First-principles data

Compound	Symmetry	System	Functional	DOS within ~0.4 eV of E_F [states/eV per atom]
Ni2In3	P-3m1	Cd(Ni), substituted fraction x = 1/12	DFT (PBEsol)	0.318
Pd20Te7	R-3	Au(Pd) (site 3 of 4), substituted fraction x = 1/20	r2SCAN+SOC	0.436
ordered PdGa0.25Al0.75	R3	Va(Ga)^0, calculated in a cell of 32 atoms	DFT (r2SCAN)	0.340
TaW3S5Se3	P1	Sb(Se) (site 3 of 3), substituted fraction x = 1/6	rVV10	0.431